{"compound": "Mg4Au4GaHg3", "space_group": "P-43m, no. 215", "method": "MACE-MPA-0 (machine-learned potential)", "formation energy from the elements [eV/atom]": -0.31}